First-principles data

## decomposition of adsorbed CCHCHCCHC to adsorbed CCHCHC and adsorbed CHC on Ru(0001) with 9.8 preadsorbed O atoms per nm², 1.02 nm² cell
r²SCAN+rVV10//rev-vdW-DF2 results
remark: not checked against measurements
reaction energy (each species adsorbed separately): 0.41 eV